First-principles data

* a-InZnO (In:Zn = 5:1), O atom (bonded to 4 In; 3.42 Å from the defect) at an O vacancy holding one H (charge -1; as H on metal; the missing O was bonded to 3 In; nearest metals In at 1.9 Å, In at 2.0 Å, In at 2.4 Å, In at 2.7 Å and Zn at 4.0 Å): r2SCAN (remark: such values missed their lab check; a learned potential made the glass; the structure isn't a minimum in HSE06; it may ionize in a larger cell; metals trap two of the electrons, and in HSE06 such forms are almost never as stable as charge +1) quadrupole coupling C_Q of ¹⁷O 1.23 MHz, field-gradient asymmetry η 0.89
* gas-phase reaction InCl3 + HCOOH → In(HCOO)Cl2 + HCl: ωB97X-D3(BJ) activation entropy at 298 K and 1 bar (from separated reactants, singlet path) -156.2 J/(mol K), zero-point contribution to the activation enthalpy (from separated reactants, singlet path) -6.8 kJ/mol
* the gas-phase reaction GeF2Cl2 → GeF2Cl + Cl: a collision-limit estimate on CCSD(T)//PBE0-D3(BJ) (remark: not checked against measurements) log10 of an upper bound on the high-pressure rate constant in s⁻¹ (200 °C) -25.4, log10 of an upper bound on the high-pressure rate constant in s⁻¹ (300 °C) -17.9, log10 of an upper bound on the high-pressure rate constant in s⁻¹ (400 °C) -12.7
* the reaction Ti(CH3CH(CH3)O)4(NH3)* → Ti(CH3CH(CH3)O)4(NH2)* + H* on N/Ti-terminated TiN(100): rev-vdW-DF2 (remark: this method missed its lab check; the barrier may be too low, as DFT didn't follow the whole path) activation barrier from the adsorbed reactant 2.44 eV
* fluorosilicate glass (SiOF) with 7% F (modelled as Si36F8O68), reaction Si-O + HCl → Si-Cl + H-O of one molecule with one Si-O bond, at one 1.62 Å bond picked for a low transition state, with the attacked Si bonded to 4 O, and the leaving O to 2 Si at an angle of 131° to the bond, in the product: r2SCAN+rVV10 (remark: the glass is a bond-switching model) Bader charge of the attacked Si 3.20 e, Bader charge of the leaving O -1.49 e, Bader charge of the molecule's Cl -0.75 e, Bader charge of the transferred H 0.68 e
* rutile TiO2 with 2 Al for Ti and 1 O vacancy in 16 formula units, lowest arrangement found, (110) film strained 50% of the way to the lattice of SnO2, space group Cm, the ideal rutile cell's axes a ≤ b: PBEsol (remark: the same calculation in PBEsol on the r2SCAN+rVV10 structure missed its lab check; the rutile cell can't hold a distortion that may lower it; for one orientation of the dopants) optical permittivity along a 6.09, optical permittivity along b 6.09, optical permittivity along c 6.90
* V_Al on the Al/Hf-terminated (001) surface of CrB-type HfAl, ideal cut: r2SCAN (remark: not checked against measurements; this ideal face wouldn't be stable in equilibrium) effective formation energy (against the bulk, stoichiometric crystal at 300 °C) 0.88 eV
* La3RuI3 (lanthanum ruthenium iodide) (P21/m), r2SCAN structure, axes b < a < c: r2SCAN+SOC (remark: without dispersion, so weakly bound layers or chains may lie too far apart; its Fermi surface is small, so slight doping could change this greatly; it has a gap, or nearly one, in some functional, so may be no metal) product ρλ of resistivity and mean free path (constant mean free path, from the conductivity's mean over directions) 226 ×10⁻¹⁶ Ω m²
* amorphous-phase InGaZnO4, O atom (neighbours Ga at 1.88 Å (which has 5 O), Zn at 2.10 Å (5 O), In at 2.14 Å (5 O), In at 2.35 Å (5 O); 2.62 Å from the defect) at an O vacancy (charge 0; the missing O was bonded to 3 In and 1 Zn; nearest metals Zn at 1.6 Å, In at 2.0 Å, In at 2.3 Å, In at 2.5 Å and Zn at 3.0 Å), 1 eV broadening, energy scale calibrated to ZnO's measured peak: LAK with a full core hole on r2SCAN geometries (remark: not checked against measurements; a learned potential made the glass) peak cross-section of the O K-edge absorption (1st of 3 peaks) 1.31 Mb, peak cross-section of the O K-edge absorption (2nd of 3 peaks) 0.48 Mb, peak cross-section of the O K-edge absorption (3rd of 3 peaks) 0.47 Mb
* HexSH adsorbed on α-cristobalite SiO2(101) with 2.4 OSiMe3 and 2.4 OH per nm², coverage 0.61 per nm², intact: r2SCAN+rVV10 (remark: not checked against measurements; one of several forms of this termination) adsorption energy (negative if bound) -0.63 eV
* the gas-phase dissociation AlMe(OMe)2⁺ → AlMe(OMe)⁺ + OCH3: ωB97M-V//ωB97X-D3(BJ) (remark: not checked against measurements) dissociation energy at 0 K 1.72 eV
* the gas-phase dissociative electron attachment e⁻ + Y(tBu)Cl2 → Y(tBu)Cl + Cl⁻: ωB97M-V//ωB97X-D3(BJ) (remark: not checked against measurements) thermochemical threshold energy at 0 K 1.87 eV